Calculated properties

VTi2NbS8 (P2/m, monoclinic)
functional: SevenNet-0 (machine-learned potential)
remark: without LO-TO splitting
maximum zone-center phonon frequency (no LO-TO splitting): 394 1/cm

AuAsP2O7 (C2, monoclinic)
functional: DFT-PBEsol
lattice constant a: 6.716 angstrom
unit cell dimension b: 9.614 angstrom
c-axis length: 4.499 angstrom
mass per unit volume: 5.225 g/cm3
mean nearest-neighbor separation: 1.650 angstrom
lattice angle β of the conventional cell: 102.7 degrees

Y4LaMg5 (P4/mmm, tetragonal)
functional: DFT-PBEsol
remark: doubtful: it includes the strain energy of another functional's geometry
formation enthalpy: -0.08 eV atom⁻¹

AlGe2TaO6 (P4/mmm), at 20 GPa
functional: DFT-r2SCAN
calculated smallest direct gap: 1.532 eV

ordered Hf0.25Zr0.5Ti0.25O2 (C222, orthorhombic), (001) in-plane biaxial strain of -3%
functional: GW (G0W0 from PBE)
calculated smallest direct gap: 4.653 eV

Na2K2OI2 (I4/mmm, tetragonal)
functional: SevenNet-l3i5 (machine-learned potential)
compression modulus: 17 GPa

TiHf2N3 (Immm, orthorhombic), (010) in-plane biaxial strain of -3%
functional: DFT-PBEsol
volume: 10.2 Å³ per atom

ordered Mg0.25Zn0.75O (I-42m, tetragonal), (001) plane strained biaxially by +1.5%, remaining dimensions unchanged
functional: DFT-PBE
remark: doubtful
εs: 9.6

ordered ZnS0.5Se0.5 (P3m1, trigonal), uniaxial strain ∥ [11-20]: +1%
functional: DFT (LDA)
calculated E_gap: 1.48 eV

TaZrSi2 (P4/mmm, tetragonal)
functional: DFT-PBEsol
volume: 17.7 Å³ per atom

ReV3S8 (P-6m2, hexagonal), at a pressure of 1.5 GPa
functional: rev-vdW-DF2
magnetization M: 0.10 μ_B/atom

Cu3Ni2 (R-3m, rhombohedral), uniaxially strained by +3% along [0001], zero transverse strain
functional: DFT-PBEsol
remark: doubtful
largest single-site spin moment (m_max): 0.146 Bohr magnetons

PtAsCu6 (Fm-3m, cubic)
functional: PET-OMat-S (machine-learned potential)
formation enthalpy: -0.05 eV atom⁻¹

ordered Ga0.2Al0.8As (Imm2, orthorhombic)
functional: DFT-PBEsol
mass per unit volume: 4.006 g/cm3
mean nearest-neighbor separation: 2.458 angstrom
lattice constant a: 4.020 angstrom
unit cell dimension b: 20.08 angstrom
c-axis length: 5.673 angstrom
⟨dNN⟩ (As site, 4-fold coordination): 2.459 angstrom

ordered Cd0.75Zn0.25Te (Cm, monoclinic)
functional: GLLB-SC
directionally averaged hole effective mass (harmonic mean): 0.240 m0

Ga3Fe (P42/mnm, tetragonal), (001) in-plane biaxial strain of -1.2%
functional: DFT-PBEsol
directionally averaged hole effective mass (harmonic mean): 1.621 m0
strain energy per atom: 2.969 meV/atom
average in-plane stress (σxx + σyy)/2 (tensile > 0): -2.548 GPa